DFT results

At the SevenNet-l3i5 (machine-learned potential) level, InGaAl3As5 (Cm) shows a formation enthalpy of -0.41 eV/atom.
At the DFT (PBEsol) level, Ni2RbCsCl6 (P-6m2, no. 187) shows a largest local spin magnetic moment μ_spin of 1.413 μ_B and a mixing energy relative to CsNiCl3 and RbNiCl3 in the P63/mmc structure of 1.774 meV per atom.
According to DFT (r2SCAN), a neutral Al_i center in GaAlAg2Te4 (I-4, no. 82) (32-atom cell, from the pure elements) has a formation energy of 2.09 eV.
At the DFT (PBEsol) level, a two-dimensional (2D) nanosheet of InS shows a cell length a of 3.833 Å, a mean nearest-neighbour distance of 2.514 Å, a thickness excluding van der Waals radii of 5.156 Å and a mean In–neighbor distance (4 nearest neighbors) of 2.578 Å.